{"formula": "α-Ga2O3", "case": "H_O, defects of charge +1 at 1×10²⁰ cm⁻³, no scattering by free electrons or holes, mean over crystal directions", "xc": "HSE06 (partly with r²SCAN force constants) + T-matrix and Boltzmann transport", "remark": "the same calculation in r2SCAN missed its lab check on dopants that give free carriers; the defect's scattering is probably a little low", "κL reduction at 300 K [%]": 6.5, "300 K thermal resistivity rise due to defects [m K/kW]": 4.8}
{"formula": "zinc-blende SiC", "case": "Ta_C, charge state +3, off-site Ta (interstitial–vacancy-like), free-carrier scattering neglected, defect concentration 1×10²⁰ cm⁻³", "xc": "PBEsol (partly with r²SCAN force constants) + T-matrix and Boltzmann transport", "remark": "the same calculation in r2SCAN missed its lab check on dopants that give free carriers; the defect's scattering is probably a little low; may not be converged in the phonon mesh", "κL reduction at 300 K [%]": 78, "300 K thermal resistivity rise due to defects [m K/kW]": 7.5}
{"formula": "cubic GaAs", "case": "C_As, N_defect = 1e20 cm^-3, charge state -1, free-carrier scattering omitted", "xc": "PBEsol (partly with r²SCAN force constants) + T-matrix and Boltzmann transport", "remark": "the same calculation in r2SCAN missed its lab check on dopants that give free carriers; the defect's scattering is probably a little low", "κL reduction at 300 K [%]": 26, "300 K thermal resistivity rise due to defects [m K/kW]": 9.6}
{"formula": "diamond cubic Si", "sg": "Fd-3m", "case": "interstitial Zn, charge +1, 1 unpaired electron, no free-carrier scattering, 1e20 defects/cm³", "xc": "PBEsol (partly with r²SCAN force constants) + T-matrix and Boltzmann transport", "remark": "the same calculation in r2SCAN missed its lab check on dopants that give free carriers; leaves out scattering by the defect's spin or reorientation", "κL reduction at 300 K [%]": 50, "300 K thermal resistivity rise due to defects [m K/kW]": 7.7}
{"formula": "wurtzite AlN", "case": "Sb_Al, defects of charge +2 at 1×10²⁰ cm⁻³, no scattering by free electrons or holes, mean over crystal directions", "xc": "r²SCAN + T-matrix and Boltzmann transport", "remark": "this method missed its lab check on dopants that give free carriers; the defect's scattering is probably a little low", "κL reduction at 300 K [%]": 63, "300 K thermal resistivity rise due to defects [m K/kW]": 5.0}
{"formula": "α-Al2O3", "sg": "R-3c, no. 167", "case": "Rh_Al, direction-averaged, at a neutral defect density of 1e20 cm^-3", "xc": "PBEsol (partly with r²SCAN force constants) + T-matrix and Boltzmann transport", "remark": "the same calculation in r2SCAN missed its lab check", "κL reduction at 300 K [%]": 20, "300 K thermal resistivity rise due to defects [m K/kW]": 6.7}
{"formula": "zinc-blende BAs", "case": "C_As, N_defect = 1e20 cm^-3, charge state -1, free-carrier scattering omitted", "xc": "r²SCAN + T-matrix and Boltzmann transport", "remark": "this method missed its lab check on dopants that give free carriers", "κL reduction at 300 K [%]": 85, "300 K thermal resistivity rise due to defects [m K/kW]": 3.9}
{"formula": "zinc-blende BP", "sg": "F-43m, no. 216", "case": "Sn_B, N_defect = 1e20 cm^-3, charge state +1, free-carrier scattering omitted", "xc": "PBEsol (partly with r²SCAN force constants) + T-matrix and Boltzmann transport", "remark": "the same calculation in r2SCAN missed its lab check on dopants that give free carriers; from a small supercell, whose images affect the defect strongly", "κL reduction at 300 K [%]": 72, "300 K thermal resistivity rise due to defects [m K/kW]": 5.1}